DFT results

SnTa3(PO4)6 (R3) was studied in r2SCAN meta-GGA, where its nearest neighbours (P–O) equals 1.51 Å, its nearest neighbours (Ta–O) equals 1.95 Å and its nearest neighbours (Sn–O) equals 2.02 Å.

Within r²SCAN+rVV10, PtGeS4 (P2/m) is found to have a nearest neighbours (Ge–S) of 2.38 Å and a nearest neighbours (Pt–S) of 2.38 Å.

CsUNbO6 (P2_1/c) was studied in r2SCAN meta-GGA, where its nearest neighbours (Nb–O) equals 1.75 Å, its nearest neighbours (U–O) equals 1.80 Å and its nearest neighbours (Cs–O) equals 3.09 Å.

Nb3Co8Pt (P3m1) was studied in r2SCAN meta-GGA, where its nearest neighbours (Co–Co) equals 2.33 Å, its nearest neighbours (Nb–Co) equals 2.74 Å and its nearest neighbours (Co–Pt) equals 2.77 Å.

Zr2Ni (C2/m) was studied in r2SCAN meta-GGA, where its nearest neighbours (Ni–Ni) equals 2.53 Å and its nearest neighbours (Zr–Ni) equals 2.61 Å.

Within r2SCAN meta-GGA, Mg5Al9 (R-3m) is found to have a nearest neighbours (Al–Al) of 2.63 Å, a nearest neighbours (Mg–Al) of 2.74 Å and a nearest neighbours (Mg–Mg) of 3.07 Å.

PdGa2Br4Cl4 (C2/m) was studied in r²SCAN+rVV10, where its nearest neighbours (Ga–Cl) equals 2.13 Å, its nearest neighbours (Ga–Br) equals 2.41 Å and its nearest neighbours (Pd–Br) equals 2.46 Å.

Cs2Sb2OF10 (P2/c) was studied in r2SCAN meta-GGA, where its nearest neighbours (Sb–F) equals 1.90 Å, its nearest neighbours (Sb–O) equals 1.93 Å and its nearest neighbours (Cs–F) equals 2.97 Å.

AgIn12Ga6 (R-3) was studied in r2SCAN meta-GGA, where its nearest neighbours (Ga–Ga) equals 2.70 Å, its nearest neighbours (In–Ga) equals 2.90 Å and its nearest neighbours (Ag–In) equals 2.91 Å.

Within r2SCAN meta-GGA, SrPdZn2Si (Imm2) is found to have a nearest neighbours (Pd–Si) of 2.45 Å, a nearest neighbours (Zn–Si) of 2.47 Å and a nearest neighbours (Sr–Pd) of 3.24 Å.

Within r²SCAN+U, cesium hexachlorouranate(IV) (P-3m1) is found to have a nearest neighbours (U–Cl) of 2.63 Å and a nearest neighbours (Cs–Cl) of 3.72 Å.

Ba3Ni2Zn (Pnma) was studied in r2SCAN meta-GGA, where its nearest neighbours (Ni–Zn) equals 2.44 Å, its nearest neighbours (Ba–Ni) equals 3.05 Å and its nearest neighbours (Ba–Zn) equals 3.30 Å.

Within r²SCAN+rVV10, dicesium neptunyl tetrachloride (I4/mmm) is found to have a nearest neighbours (Np–O) of 1.76 Å, a nearest neighbours (Np–Cl) of 2.64 Å and a nearest neighbours (Cs–Cl) of 3.57 Å.

CaYCuTe2Se (Cmcm) was studied in r²SCAN+rVV10, where its nearest neighbours (Cu–Se) equals 2.51 Å, its nearest neighbours (Cu–Te) equals 2.62 Å, its nearest neighbours (Y–Se) equals 2.88 Å and its nearest neighbours (Ca–Se) equals 3.01 Å.

Ba5Ga3 (I4/mcm) was studied in r2SCAN meta-GGA, where its nearest neighbours (Ga–Ga) equals 2.45 Å and its nearest neighbours (Ba–Ga) equals 3.57 Å.

AgAuTeS3 (P2_1/m) was studied in r2SCAN meta-GGA, where its nearest neighbours (Au–S) equals 2.37 Å, its nearest neighbours (Te–S) equals 2.43 Å and its nearest neighbours (Ag–S) equals 2.51 Å.